Calculated properties

Formula	Symmetry	System	Theory	Remark	Result	experimental value
YbH₂O₂Cl	#11	point defect Hf_Yb, Hf doping level: 25%	HSEsol	-	average DOS within approximately ±0.4 eV of the Fermi level 0.282 states/eV per atom	-
Ge₂Te₃	#162	two-dimensional (2D) nanosheet, 2 monolayers	LDA	doubtful	average DOS within approximately ±0.2 eV of the Fermi level 0.392 states/eV per atom	-
AgCoLa₂(110) surface	#11	10.3 Å thick film	HSE06	doubtful: it includes the strain energy of another functional's geometry	specific surface energy 0.72 J/m²	-
AlGaPt₂Sr	#119	-	MACE-MPA-0 (machine-learned potential)	without LO-TO splitting	highest optical phonon frequency at Γ 241 cm^-1	-
Zn₂CdS₃	#160	-	HSE06	-	computed largest gap near E_F 2.656 eV; computed energy gap between occupied and unoccupied states 2.656 eV	-
Al₃Cu₃Ti₂	#47	-	PBEsol	-	average DOS within approximately ±0.4 eV of the Fermi level 0.723 states/eV per atom	-
YFeC	P42/mmc	Sr substituting for Y, 1 in 8	r²SCAN+rVV10	doubtful	total magnetization of the cell 14.24 Bohr magnetons	-
Mo₂W₅C₇	#187	point defect Zr_W (site 1 of 3), Zr doping level: 20%	r2SCAN	-	unit-cell edge length a 2.950 angstrom; unit cell dimension c 20.01 angstrom; mean dopant-site bond length (CN = 6) 2.351 angstrom; relative change in volume per atom 3.222 %	-
cubic samarium dihydride	-	-	MACE-MPA-0 (machine-learned potential)	-	formation energy -0.74 eV per atom	formation enthalpy -48.2 kcal/mol, or -0.697 eV/atom (from dissociation pressures)
Sr2CaMg3	-	(110) film, about 9 Å thick (on the ordered crystal's own axes), with Na for the outermost Ca	HISS+SOC	-	average DOS within approximately ±0.2 eV of the Fermi level 0.735 states/eV per atom	-
SnHgRbCs	#38	neutral point defect V_Cs, calculated in a cell of 32 atoms	LDA	doubtful	total magnetization of the cell 0.006 Bohr magnetons; largest local magnetic moment (spin contribution) 0.002 Bohr magnetons	-
NbPt2Se3Te3	Cm	-	vdW-DF2	-	average DOS within approximately ±0.4 eV of the Fermi level 0.551 states/eV per atom	-
Ni₄Ti₅P₄	#2	neutral point defect V_Ti (4-fold site), calculated in a cell of 26 atoms	r2SCAN	-	average DOS within approximately ±0.4 eV of the Fermi level 0.702 states/eV per atom	-
InAuAg₂(11-20) surface	#156	7.5 Å thick film	PET-OMAD-S (machine-learned potential)	-	specific surface energy 0.77 J/m²	-
Al₄Cu₂WNb₂	#8	-	r2SCAN	doubtful: the cell and its end members may not have kept one structure	ΔH_mix relative to W₃Cu₂Al₄ (C2/m) and Nb₃Cu₂Al₄ (C2/m) -3.363 meV atom⁻¹	-
SnGeSi₂O₈	#1	-	r2SCAN	-	computed VBM–CBM gap 3.98 eV	-
ordered Zr₀.₅Ti₀.₅N	#141	-	LDA	-	average DOS within approximately ±0.4 eV of the Fermi level 0.426 states/eV per atom	-
Mg3Au12In	P4/mmm	Cd substituting for Au (site 4 of 5), 1 in 24	r²SCAN+D3(BJ)-ATM	-	substitution energy 0.12 eV	-
ZnSnSe₂	#31	-	r²SCAN+rVV10	doubtful: so small a gap may close between the k-points	median energy of optical excitations 2.751 eV	-
GaRh₂Mn	#225	point defect Ni_Mn, Ni doping level: 25%	LDA (VWN)	-	average DOS within approximately ±0.4 eV of the Fermi level 0.758 states/eV per atom; DOS spin polarization near E_F 28.80 %; total magnetization of the cell 13.64 Bohr magnetons; largest local magnetic moment (spin contribution) 3.400 Bohr magnetons	-
AlCu₂Ag	#59	-	vdW-DF-C09	-	atomic volume 13.6 Å^3/atom	-
Ba4Ca2FeRuSe12	C2/m	-	r2SCAN	doubtful: it includes the strain energy of another functional's geometry	ΔH_mix relative to Ba₂CaRuSe₆ (I4/m) and Ba₂CaFeSe₆ (I4/m) -2.631 meV atom⁻¹	-
NiCoFe₃Mn(110) surface	#99	3.5 Å thick film	PBEsol	-	work function Φ 4.64 eV	-
cesium strontium bromide (CsSrBr₃)	#161	(11-20) face, 16.7 Å thick film	PBEsol	-	computed minimum direct band gap 4.126 eV	-